tetragonal SnTi2Ba3O9 (P4/mmm, #123), (100)-plane biaxial strain: +0.8% by DFT-PBE → strain-induced change in total energy 1.394 meV per atom, mean in-plane stress σ_∥ (positive = tensile) 2.293 GPa
Co4GaGe3 (Pmc21) by PET-OMat-S (machine-learned potential) → bulk modulus B 142 GPa
rhombohedral CSi3 (R3, #146) by GFN1-xTB (tight binding) → average volume per atom 16.0 Å^3/atom
GeSSe, sheet by PET-MAD-S 1.6 (machine-learned potential) → ΔH_f -0.20 eV atom⁻¹
orthorhombic V2WNbGe8 (Pmmm, #47) by PBE+rVV10L → ΔH_f -0.16 eV atom⁻¹
isoferroplatinum (FePt3) by EAM (force field) (remark: not the ground state; without LO-TO splitting) → top zone-centre optical mode 203 1/cm
cubic Cr3Si (Fm-3m, #225) by DFT-PBEsol → ΔH_f -0.20 eV atom⁻¹; vs observed: Cr3Si (Pm-3n): formation enthalpy -138 kJ/mol (298 K)
rhombohedral HfCdO3 (R32, #155) by SevenNet-l3i5 (machine-learned potential) → ΔH_f -2.51 eV atom⁻¹
tetragonal ordered Hf0.25Zr0.75O2 (P-4m2, #115) by HSE06@PBE → computed E_g^dir 6.187 eV
monoclinic In2Cd3SiO8 (Cm, #8), (100)-plane biaxial strain: +2% by DFT-PBE → unit-cell edge length a 17.85 Å, cell length b 3.419 Å, lattice parameter c 6.498 Å, calculated density 6.103 g/cm³, mean NN distance 2.023 Å, distance from indium to the closest atom in its first coordination shell 2.161 Å
RuPtNiSi6 (P3m1) by vdW-DF-C09 → computed energy gap 0.00 eV
orthorhombic SnSi2Ge3 (Imm2, #44) by HSE06@PBE → computed E_g^dir 1.164 eV
trigonal Pb2CGe (P3m1, #156) by DFT (LDA) → average volume per atom 24.4 Å^3/atom
BiCl3, sheet by DFT-PBE → CBM effective mass 0.80 m0
rhombohedral Cd2SbCl (R-3m, #166) by AM05 → average volume per atom 26.2 Å^3/atom
Ru2Nb3N5 (R-3m) by DFT-PBEsol → electronic DOS in a window of about ±0.2 eV centered on the Fermi energy 0.332 states/eV per atom